{"compound": "Tl2Ca2N", "space_group": "P-3m1", "method": "r²SCAN", "interband part of Im ε(ω) at a photon energy of 0.5 eV": 17, "interband part of Im ε(ω) at a photon energy of 0.75 eV": 16, "interband part of Im ε(ω) at a photon energy of 1 eV": 16, "interband part of Im ε(ω) at a photon energy of 1.25 eV": 14, "interband part of Im ε(ω) at a photon energy of 1.5 eV": 20, "interband part of Im ε(ω) at a photon energy of 2 eV": 12}
{"compound": "Bi6PdBa2", "space_group": "P-3m1", "method": "r2SCAN+rVV10", "interband part of Im ε(ω) at a photon energy of 3 eV": 9.9, "interband part of Im ε(ω) at a photon energy of 5 eV": 5.9}